{"compound": "monocation [Sr(NH3)(OH)(H2O)5]⁺ in water solution", "system": "pentagonal-bipyramidal geometry, singlet state", "method": "B3LYP-D4/C-PCM with no outer waters", "r(Sr–NH₃) [angstrom]": 2.719, "r(Sr-OH) [angstrom]": 2.351, "min. Sr–water bond length [angstrom]": 2.621, "longest Sr–O(aqua) distance [angstrom]": 2.639}